Simulation summary

Task: estimate the r2SCAN result for the Li_Pd defect in Au₃PdZr₂ in P4mm (on 1 of 4 sublattice sites).
Answer: substitutional energy 1.30 eV

Task: estimate the HSE06 result for Ag substituting for Pt in Y2Pt2Sn in P4/mbm (1 in 12).
Answer: substitutional energy 1.77 eV

Q: What does r2SCAN give for CsRbAs3 in Fmmm?
A: The harmonic average of the effective mass of holes over crystal directions is 0.582 m_e.

Task: estimate the DD-r2SCANH result for the Y_Ba defect in laurionite-type BaHIO (on 1 of 8 sublattice sites) (remark: doubtful: differences from other cells or methods may come from unequal k-meshes, smearings or other settings).
Answer: largest local magnetic moment (spin contribution) 0.229 μ_B

Q: What does PBEsol give for the (101̄0) face of AuCrTe₂ in R3̄m (10.3-Å-thick slab)?
A: The electron work function is 4.76 eV.

Task: estimate the PBEsol result for Ta substituting for Nb (site 2 of 2) in Ti2Si3Nb2C7 in Cm (1 in 6).
Answer: electronic density of states near the Fermi level (within about 0.4 eV) 0.295 states/eV per atom

Q: What does HSE06 give for the neutral Oᵢ defect in Au₂Ba₅O₈ in I4/mmm (30 atoms per supercell, pure elements as reference) (remark: doubtful: it includes the strain energy of another functional's geometry)?
A: The E_form is 1.65 eV.

Task: estimate the optB88-vdW result for the (110) face of Au₄PtY₅ in P4/mmm (10.0-Å-thick slab) (remark: doubtful: it includes the strain energy of another functional's geometry).
Answer: surface energy per unit area 1.18 J/m²

Q: What does TASK give for the (100) face of Ge₂NdRu₂ in I4/mmm (4.2-Å-thick slab) (remark: 4f levels left out)?
A: The calculated bandgap is 0.00 eV.

Q: What does PBEsol give for the (110) face of GaOSc₃ in Cmcm (6.4-Å-thick slab)?
A: The surface energy per unit area is 1.57 J/m².

Task: estimate the LDA result for Sr4P2ClBr in P2/m.
Answer: calculated largest Eg near the Fermi energy 1.366 eV and calculated HOMO-LUMO energy gap ΔEHL 1.366 eV

Task: estimate the LDA result for the (110) face of Ag₂CdSe₂SiTe₂ in Fmm2 (15.1-Å-thick slab).
Answer: calculated direct gap Eg,dir 1.071 eV

Q: What does HSE06 give for V substituting for U in Na4UO5 in I4/m (1 in 4) (remark: doubtful: it includes the strain energy of another functional's geometry)?
A: The substitutional energy is 6.97 eV.

Task: estimate the LAK result for the Sb_Si defect (site 2 of 2) in BeMgP₄Si₂ in I4̄ (on 1 of 10 sublattice sites) (remark: doubtful: it includes the strain energy of another functional's geometry).
Answer: substitutional energy 2.09 eV

Task: estimate the r2SCAN result for the Al_Ga defect in Au₂GaMg in P6₃/mmc (on 1 of 8 sublattice sites).
Answer: electronic density of states near the Fermi level (within about 0.4 eV) 0.201 states/eV per atom

Task: estimate the r2SCAN result for the Ce_La defect (16-fold site) in Ir₇La₃Pt₂ in C2/m (on 1 of 9 sublattice sites).
Answer: cell length a 9.312 Å, lattice constant b 5.378 Å, cell length c 9.409 Å, mean dopant–neighbour distance over the 16 closest atoms 3.232 Å and relative variation of the volume per atom -0.428 %